First-principles data

According to MEAM (force field), Cr₃Ni₂ in P4/mmm has a Hill shear modulus of 95.94 GPa, an aggregate Young's modulus Y (VRH) of 247.1 GPa, a C11 of 261.1 GPa, a C12 of 165.3 GPa, a C13 of 156.9 GPa and a C33 of 268.6 GPa.
At the MACE-MPA-0 (machine-learned potential) level, ordered Ir₃In₀.₅Al₀.₅ in P4/mmm shows a Hill shear modulus of 103.9 GPa, an aggregate Young's modulus Y (VRH) of 275.6 GPa, a C11 of 358.1 GPa, a C12 of 222.2 GPa, a C13 of 218.9 GPa and a C33 of 352.4 GPa.
At the PET-MAD-S 1.6 (machine-learned potential) level, Zn2HgS2Te in Cm shows a Hill shear modulus of 22.74 GPa, an aggregate Young's modulus Y (VRH) of 60.26 GPa, a ν_VRH of 0.325, a longitudinal wave speed c_L in a polycrystal of 3.839 km s⁻¹, a transverse sound velocity v_t of the polycrystalline aggregate of 1.956 km s⁻¹ and an elastic Debye temperature θ_D of 225.1 K.
At the r2SCAN+D3(BJ) level, C₇H₈N₄Se in P2₁ shows a Hill shear modulus of 5.18 GPa, an aggregate Young's modulus Y (VRH) of 13.38 GPa and a ν_VRH of 0.292.
At the MACE-MPA-0 (machine-learned potential) level, ordered AlP₀.₄Sb₀.₆ in Imm2 shows a Hill shear modulus of 30.34 GPa, an aggregate Young's modulus Y (VRH) of 78.96 GPa, a ν_VRH of 0.301, a H_V (empirical estimate) of 4.582 GPa, a longitudinal wave speed c_L in a polycrystal of 5.418 km s⁻¹ and a transverse sound velocity v_t of the polycrystalline aggregate of 2.890 km s⁻¹.
According to PET-OMat-S (machine-learned potential), ScHf2Fe9 in R-3m has a Hill shear modulus of 68.00 GPa, an aggregate Young's modulus Y (VRH) of 170.9 GPa, a C11 of 211.2 GPa, a C12 of 71.96 GPa, a C13 of 63.53 GPa and a C33 of 232.5 GPa.
According to rev-vdW-DF2, HfTi₂S₆ in P3̄1m has a Hill shear modulus of 30.09 GPa, an aggregate Young's modulus Y (VRH) of 72.65 GPa, a C11 of 147.1 GPa, a C12 of 30.06 GPa and a C13 of 9.64 GPa.
At the PET-OMat-S (machine-learned potential) level, YZn₂Ga₂ in I4/mmm shows a Hill shear modulus of 32.42 GPa, an aggregate Young's modulus Y (VRH) of 84.82 GPa, a C11 of 105.0 GPa, a C12 of 47.32 GPa, a C13 of 62.40 GPa and a C33 of 113.8 GPa.
At the PET-OMat-S (machine-learned potential) level, PdNi₃Au₃In₃ in P3m1 shows a Hill shear modulus of 23.05 GPa, an aggregate Young's modulus Y (VRH) of 64.66 GPa, a C11 of 143.4 GPa, a C12 of 108.5 GPa, a C13 of 75.71 GPa and a C33 of 189.8 GPa.
At the PET-OMat-S (machine-learned potential) level, Y₂Mg₃Si₂ in C2/m shows a Hill shear modulus of 41.45 GPa, an aggregate Young's modulus Y (VRH) of 100.7 GPa, a ν_VRH of 0.215, a longitudinal wave speed c_L in a polycrystal of 5.873 km s⁻¹, a transverse sound velocity v_t of the polycrystalline aggregate of 3.539 km s⁻¹ and an elastic Debye temperature θ_D of 415.8 K.
According to MEAM (force field), Ni7Al in Fm-3m has a Hill shear modulus of 65.02 GPa, an aggregate Young's modulus Y (VRH) of 174.3 GPa, a C11 of 212.1 GPa, a C12 of 166.5 GPa, a C44 of 126.7 GPa and a ν_VRH of 0.340.
According to PET-OMat-S (machine-learned potential), MgZn₅SeTe₅ in P3m1 has a Hill shear modulus of 18.76 GPa, an aggregate Young's modulus Y (VRH) of 49.00 GPa, a C11 of 73.71 GPa, a C12 of 30.32 GPa, a C13 of 23.68 GPa and a C33 of 76.37 GPa.
At the PET-OMat-S (machine-learned potential) level, TiTcNiAl in F4̄3m shows a Hill shear modulus of 87.12 GPa, an aggregate Young's modulus Y (VRH) of 224.4 GPa, a C11 of 287.6 GPa, a C12 of 120.8 GPa, a C44 of 89.70 GPa and a ν_VRH of 0.288.
At the MACE-MPA-0 (machine-learned potential) level, Li₂CdGeSe₃Te in Cm shows a Hill shear modulus of 12.61 GPa, an aggregate Young's modulus Y (VRH) of 32.71 GPa, a ν_VRH of 0.297, a longitudinal wave speed c_L in a polycrystal of 3.180 km s⁻¹, a transverse sound velocity v_t of the polycrystalline aggregate of 1.709 km s⁻¹ and an elastic Debye temperature θ_D of 189.2 K.
According to PET-MAD-S 1.6 (machine-learned potential), Cd₃MgS₂Te₂ in Pmm2 has a Hill shear modulus of 15.84 GPa, an aggregate Young's modulus Y (VRH) of 42.68 GPa, a ν_VRH of 0.347, a longitudinal wave speed c_L in a polycrystal of 3.750 km s⁻¹, a transverse sound velocity v_t of the polycrystalline aggregate of 1.814 km s⁻¹ and an elastic Debye temperature θ_D of 196.8 K.
According to r2SCAN+rVV10, MnBr₂ in C2/m has a Hill shear modulus of 11.76 GPa, an aggregate Young's modulus Y (VRH) of 30.00 GPa, a maximum site-projected spin moment of 4.593 Bohr magnetons and a ν_VRH of 0.276. Experiment gives MnBr2 (CdI2 type, P-3m1) an ordered moment of 5 μB (for Mn).
At the MACE-MPA-0 (machine-learned potential) level, TiIrCoCu in Pmmm shows a Hill shear modulus of 94.59 GPa, an aggregate Young's modulus Y (VRH) of 248.0 GPa, a ν_VRH of 0.311, a longitudinal wave speed c_L in a polycrystal of 5.471 km s⁻¹, a transverse sound velocity v_t of the polycrystalline aggregate of 2.866 km s⁻¹ and an elastic Debye temperature θ_D of 405.2 K.
According to MACE-MPA-0 (machine-learned potential), CaMgSc8Cd2Zn4 in P2/m has a Hill shear modulus of 20.77 GPa, an aggregate Young's modulus Y (VRH) of 55.23 GPa, a ν_VRH of 0.330, a longitudinal wave speed c_L in a polycrystal of 4.305 km s⁻¹, a transverse sound velocity v_t of the polycrystalline aggregate of 2.169 km s⁻¹ and an elastic Debye temperature θ_D of 260.8 K.
According to LDA, Ca₃Ag₃BiP₂ in P6̄ has a Hill shear modulus of 40.66 GPa, an aggregate Young's modulus Y (VRH) of 103.2 GPa, a C11 of 127.5 GPa, a C12 of 48.33 GPa, a C13 of 47.79 GPa and a C33 of 125.2 GPa.
According to PET-OMAD-S (machine-learned potential), In5PSb4 in I-4 (at 3 GPa) has a Hill shear modulus of 20.38 GPa, an aggregate Young's modulus Y (VRH) of 54.84 GPa, a C11 of 80.87 GPa, a C12 of 44.80 GPa, a C13 of 50.97 GPa and a C33 of 76.45 GPa.
According to MACE-MPA-0 (machine-learned potential), Pd3In2Sn3 in R-3m has a Hill shear modulus of 17.69 GPa, an aggregate Young's modulus Y (VRH) of 48.93 GPa, a C11 of 77.07 GPa, a C12 of 54.44 GPa, a C13 of 67.05 GPa and a C33 of 128.9 GPa.
According to SevenNet-l3i5 (machine-learned potential), CeCoNiP₂ in P4/nmm has a Hill shear modulus of 54.38 GPa, an aggregate Young's modulus Y (VRH) of 147.0 GPa, a C11 of 236.3 GPa, a C12 of 110.5 GPa, a C13 of 134.3 GPa and a C33 of 257.0 GPa.
According to PET-OMat-S (machine-learned potential), MoCr₂C in Cmcm has a Hill shear modulus of 122.3 GPa, an aggregate Young's modulus Y (VRH) of 321.8 GPa, a ν_VRH of 0.316, a longitudinal wave speed c_L in a polycrystal of 7.400 km s⁻¹, a transverse sound velocity v_t of the polycrystalline aggregate of 3.842 km s⁻¹ and an elastic Debye temperature θ_D of 582.4 K.
According to MACE-MPA-0 (machine-learned potential), Cu₂CdGeS₂Se₂ in C2 has a Hill shear modulus of 21.78 GPa, an aggregate Young's modulus Y (VRH) of 58.16 GPa, a ν_VRH of 0.335, a longitudinal wave speed c_L in a polycrystal of 4.186 km s⁻¹, a transverse sound velocity v_t of the polycrystalline aggregate of 2.084 km s⁻¹ and an elastic Debye temperature θ_D of 248.0 K.
At the MACE-MPA-0 (machine-learned potential) level, Ga₈N₃As₄Sb in P3m1 shows a Hill shear modulus of 22.67 GPa, an aggregate Young's modulus Y (VRH) of 61.12 GPa, a C11 of 85.99 GPa, a C12 of 51.32 GPa, a C13 of 53.79 GPa and a C33 of 124.1 GPa.
At the SevenNet-l3i5 (machine-learned potential) level, TiMo₇ in Cmmm shows a Hill shear modulus of 36.30 GPa, an aggregate Young's modulus Y (VRH) of 103.7 GPa, a ν_VRH of 0.429, a longitudinal wave speed c_L in a polycrystal of 5.569 km s⁻¹, a transverse sound velocity v_t of the polycrystalline aggregate of 1.969 km s⁻¹ and an elastic Debye temperature θ_D of 264.7 K.
According to LDA+U, CsUF₆ in R3̄ (remark: doubtful) has a Hill shear modulus of 8.40 GPa, an aggregate Young's modulus Y (VRH) of 22.32 GPa, a C11 of 49.36 GPa, a C12 of 17.30 GPa, a C13 of 4.79 GPa and a C33 of 45.39 GPa.
According to MACE-MPA-0 (machine-learned potential), Ir₂PtNi in Cmcm has a Hill shear modulus of 122.6 GPa, an aggregate Young's modulus Y (VRH) of 324.2 GPa, a relative total energy (I4̄m2 phase taken as zero) of 58.48 meV atom⁻¹, a ν_VRH of 0.322, a longitudinal wave speed c_L in a polycrystal of 4.973 km s⁻¹ and a transverse sound velocity v_t of the polycrystalline aggregate of 2.547 km s⁻¹.
At the PET-OMat-S (machine-learned potential) level, BeCd₂HgS₄ in I4̄2m shows a Hill shear modulus of 24.81 GPa, an aggregate Young's modulus Y (VRH) of 65.47 GPa, a C11 of 81.65 GPa, a C12 of 49.74 GPa, a C13 of 49.92 GPa and a C33 of 81.71 GPa.
At the SevenNet-l3i5 (machine-learned potential) level, TiRuNi₃Al₃ in Amm2 shows a Hill shear modulus of 42.00 GPa, an aggregate Young's modulus Y (VRH) of 115.7 GPa, a ν_VRH of 0.377, a longitudinal wave speed c_L in a polycrystal of 5.706 km s⁻¹, a transverse sound velocity v_t of the polycrystalline aggregate of 2.536 km s⁻¹ and an elastic Debye temperature θ_D of 363.2 K.
According to MACE-MPA-0 (machine-learned potential), YLuIn₂O₆ in P3̄m1 has a Hill shear modulus of 60.58 GPa, an aggregate Young's modulus Y (VRH) of 160.9 GPa, a C11 of 235.1 GPa, a C12 of 130.0 GPa, a C13 of 113.5 GPa and a C33 of 225.1 GPa.
According to PET-OMat-S (machine-learned potential), Rh₂Pt₃Cu₂ in R3m has a Hill shear modulus of 77.03 GPa, an aggregate Young's modulus Y (VRH) of 205.4 GPa, a C11 of 337.3 GPa, a C12 of 152.2 GPa, a C13 of 141.0 GPa and a C33 of 310.9 GPa.